With PBE+D3(BJ), we obtain for trigonal tellurium (P3121) ((0001) plane strained biaxially by -2.4%) a cell parameter a of 4.194 Å, a lattice parameter c of 6.064 Å, a crystallographic density D_x of 6.880 g cm⁻³, an avg. NN distance r_NN of 2.917 Å, a min. Te–1NN distance of 2.917 Å and a longest Te bond length in the first coordination shell of 2.917 Å. As measured, unstrained Te (hexagonal A8, P3121) has a = 4.457, c = 5.926 Å. As measured, unstrained Te (hexagonal-rhombohedral, P3121) has a density of 6.24 g/cm³ (293 K).